At the HSEsol+SOC level, CaSF in C2/m (remark: doubtful) shows a hole conductivity effective mass (directional harmonic mean) of 1.109 mₑ.
According to TM, CsTl$_2$I$_3$ in P-3m1 has a hole conductivity effective mass (directional harmonic mean) of 1.161 mₑ.
According to rVV10, GeSeSO$_8$ in Cm has a hole conductivity effective mass (directional harmonic mean) of 3.535 mₑ, a Hill shear modulus of 10.20 GPa, an E$_{Hill}$ of 26.52 GPa, a largest normal-mode wavenumber at the simulation cell's Brillouin-zone center of 1283 cm⁻¹, a ΔH$_{mix}$ relative to GeS$_2$O$_8$ (C2/m) and GeSe$_2$O$_8$ (C2/m) of 2.465 meV/atom and a Poisson's ratio from the Hill-averaged bulk and shear moduli of 0.300.
According to TASK, AgNa$_2$YCl$_6$ in R3 (remark: doubtful) has a hole conductivity effective mass (directional harmonic mean) of 3.672 mₑ.
At the DFT-LDA level, ordered Sn$_{0.5}$Si$_{0.5}$O$_2$ in P2/c (remark: doubtful) shows a hole conductivity effective mass (directional harmonic mean) of 2.000 mₑ.
According to rev-vdW-DF2, PbMg$_4$Te$_2$Se$_3$ in Cm (remark: doubtful) has a hole conductivity effective mass (directional harmonic mean) of 1.345 mₑ.
According to MS0, HgMg$_3$SeTe$_3$ in Amm2 has a hole conductivity effective mass (directional harmonic mean) of 0.305 mₑ.
At the DFT (PBEsol) level, ordered Sr$_{0.5}$Ca$_{0.5}$O in R-3m shows a hole conductivity effective mass (directional harmonic mean) of 0.809 mₑ, a Hill shear modulus of 66.91 GPa, an E$_{Hill}$ of 165.0 GPa, an elastic tensor component C$_{11}$ of 187.2 GPa and an elastic tensor component C$_{12}$ of 59.03 GPa.